1. InMgY [P63/mmc]: r2SCAN meta-GGA orbital-resolved DOS at EF for Y 4d (eV⁻¹ per Y atom) 0.35, orbital-resolved DOS at EF for In 5s (eV⁻¹ per In atom) 0.003, orbital-resolved DOS at EF for In 5p (eV⁻¹ per In atom) 0.13